Calculated properties

TASK on r2SCAN geometries predicts that O-doped InN (P63mc, 1.39% of N sites substituted, 4.5×10²⁰ cm⁻³) (neutral dopants in a periodic supercell, undoped r2SCAN lattice parameters, without SOC) (remark: the same calculation in HSE06 missed its lab check) has a theoretical shift in band-gap energy when the undoped host is given as many electrons, balanced by a uniform positive background charge of -0.024 eV, an optical gap widening in a charged cell of the undoped host with as many extra electrons and a uniform positive background of 1.263 eV, a m*_opt (undoped host + jellium, same electron concentration) of 0.307 m0 and an unscreened plasma energy ħω_p of the undoped host at the same electron density in jellium of 1.41 eV.

dielectric-dependent r2SCAN hybrid on r2SCAN geometries gives rhenium on the silicon site at the undissociated screw dislocation in silicon in No. 227 (Burgers vector 1/2⟨110⟩, line along ⟨110⟩, core structure: glide set, reconstructed with a double period, one defect per 15.4 Å of line) (remark: the same calculation in r2SCAN missed its lab check) a segregation energy to the dislocation for charge state -1, sign chosen so that positive means attraction of 0.91 eV.

DD-r2SCAN predicts that the H_i–C_N complex in sinoite (disilicon dinitride oxide) (global-minimum configuration found for each charge state) (remark: not checked against measurements) has an Ω_rel at q = 0 of 2.5 Å3, a slope of the defect formation energy versus biaxial strain in the (001) plane (tensile positive) for charge state 0 of -16 meV/% and a strain derivative of the defect formation energy under uniaxial tension along [100], charge state 0 of -2 meV/%.

DFT (r2SCAN) gives the C_i–Al_Si complex in 4H-silicon carbide in No. 186 (4H, q = -1, Si site (4 × C at 1.88–1.89 Å) + C site (4 × Si at 1.88–1.90 Å)) (remark: such values missed their lab check) an initial-state C 1s BE shift vs. pristine bulk (one atom, 3.1 Å from defect center) of -0.62 eV, an initial-state C 1s BE shift vs. pristine bulk (one atom, 3.6 Å from defect center) of -0.58 eV, an initial-state C 1s BE shift vs. pristine bulk (one atom, 3.7 Å from defect center) of -0.61 eV and an initial-state C 1s BE shift vs. pristine bulk (one atom, 3.9 Å from defect center) of -0.16 eV.